Computed values

rhombohedral Ag₃Cu₂(112̄0) slab (R3̄m, no. 166), thickness t = 11.1 Å by HSE06 -> E_vac − EF 4.09 eV
tetragonal Al₄Ge₂La₂Ni(101) slab (I4/mmm, no. 139), thickness t = 16.6 Å by r2SCAN -> E_vac − EF 3.48 eV
tetragonal AgAu₂Mg₂(100) slab (P4/mbm, no. 127), thickness t = 11.2 Å by HISS -> E_vac − EF 3.90 eV
hexagonal CoPt₂(101̄0) slab (P6̄2m, no. 189), thickness t = 12.6 Å by HSE06 (remark: doubtful) -> E_vac − EF 4.99 eV
tetragonal Sc₃Zr(110) slab (P4/mmm, no. 123), thickness t = 9.0 Å by r2SCAN -> E_vac − EF 2.93 eV
Ca2MnI6, Ag substituting for Mn in a sheet, 1 in 4 by r2SCAN+rVV10 -> E_vac − EF 6.39 eV
hexagonal Mg₂Si(101̄0) slab (P6̄2m, no. 189), thickness t = 18.2 Å by r2SCAN -> E_vac − EF 3.67 eV
Ga₆Ir₄Y, slab cut parallel to the (001) plane, thickness: approx. 9 Å, indexing: ordered cell, substitution: Al for outermost Ga by r2SCAN -> E_vac − EF 4.48 eV
YIr2B2 (Fddd), (010) surface, 6.9 Å film by LDA -> E_vac − EF 4.57 eV
monoclinic GaNi₂S₃(010) slab (Cc, no. 9), thickness t = 16.2 Å by r2SCAN+rVV10 -> E_vac − EF 5.56 eV
Al₄BaPt₄, slab cut parallel to the (101) plane, ~8 Å thick, indexed on the ordered crystal's axes by LDA -> E_vac − EF 4.46 eV
Ni5GeAs2, (001) film, about 11 Å thick (on the ordered crystal's own axes), with Bi for the outermost As by HSE12s+SOC -> E_vac − EF 4.33 eV
Ca3Mg4 (P63/m), (0001) surface, 5.4 Å film by HSE06 -> E_vac − EF 3.09 eV
rhombohedral Pt₅W(101̄0) slab (R32, no. 155), thickness t = 6.9 Å by PBEsol -> E_vac − EF 5.20 eV
rhombohedral HfN₂Sc(112̄0) slab (R3̄m, no. 166), thickness t = 6.3 Å by r2SCAN+SOC -> E_vac − EF 3.05 eV
monoclinic O₄WY(010) slab (C2/c, no. 15), thickness t = 16.4 Å by r2SCAN -> E_vac − EF 3.46 eV
tetragonal Sc₄SrZn₅(110) slab (P4/mmm, no. 123), thickness t = 9.6 Å by HSE06 -> E_vac − EF 3.53 eV
tetragonal NbRu₂V(110) slab (P4/mmm, no. 123), thickness t = 6.2 Å by HSE06 -> E_vac − EF 4.66 eV
orthorhombic Ag₃In(100) slab (Pmmn, no. 59), thickness t = 7.1 Å by r2SCAN -> E_vac − EF 4.41 eV
tetragonal AlCuPt₂(100) slab (I4/mmm, no. 139), thickness t = 4.0 Å by SOGGA -> E_vac − EF 5.08 eV
monoclinic BaBiGePt₂(010) slab (P2₁/m, no. 11), thickness t = 9.3 Å by r2SCAN -> E_vac − EF 3.47 eV
rhombohedral C₂Zr₃(112̄0) slab (R3̄m, no. 166), thickness t = 6.6 Å by PBEsol -> E_vac − EF 3.12 eV
tetragonal SbTi₃(101) slab (I4/mcm, no. 140), thickness t = 4.6 Å by PBEsol -> E_vac − EF 3.79 eV
trigonal AgPdSn₂(112̄0) slab (P3̄m1, no. 164), thickness t = 10.4 Å by PBEsol -> E_vac − EF 4.51 eV
AlB2-type ScZn₂(112̄0) slab, thickness t = 8.6 Å by HSE06 -> E_vac − EF 4.25 eV
cubic MnRuSnTi(110) slab (F4̄3m, no. 216), thickness t = 8.7 Å by LDA -> E_vac − EF 4.63 eV
BaIr8P4 (I4/m), (110) surface, 22.0 Å film by HSEsol -> E_vac − EF 5.29 eV
orthorhombic AgBaMg(001) slab (Pnma, no. 62), thickness t = 17.9 Å by PBEsol -> E_vac − EF 2.32 eV
orthorhombic Rh₅W(010) slab (Amm2, no. 38), thickness t = 6.8 Å by HSE06 -> E_vac − EF 4.45 eV
hexagonal Al₄MgSr(101̄0) slab (P6/mmm, no. 191), thickness t = 8.0 Å by r2SCAN+SOC -> E_vac − EF 4.43 eV
WSi2C3 (Imm2), (010) surface, 4.8 Å film by r2SCAN -> E_vac − EF 5.43 eV
rhombohedral HfN₄Sc₄(101̄1) slab (R3̄m, no. 166), thickness t = 11.0 Å by PBEsol -> E_vac − EF 3.45 eV